Calculated properties

## trigonal AuMo2 [No. 164]
DFT-PBE results
remark: doubtful: the cell and its end members may not have kept one structure
ΔH_mix from the Im-3m end members Mo and Au: 434.6 meV/atom